Calculated properties

When an O atom (bonded to 1 In and 2 Zn; 3.30 Å from the defect) at an O vacancy holding two H (charge +2; as one H on metal and a hydroxyl; the missing O was bonded to 4 In; nearest metals In at 2.3 Å, In at 2.3 Å, In at 2.3 Å, In at 2.6 Å and Ga at 3.6 Å) in amorphous InGaZnO4 of low density (5.53 g/cm³) is calculated with r2SCAN meta-GGA (remark: not checked against measurements; a learned potential made the glass; without the cell's charged background, about 0.2 eV higher per unit of positive charge; with the core hole its sign may differ), the initial-state O 1s binding-energy shift (relative to its element's mean in the defect-free film) is -0.53 eV and the initial-state O 1s binding-energy shift (relative to the same atom without the defect) is 0.18 eV.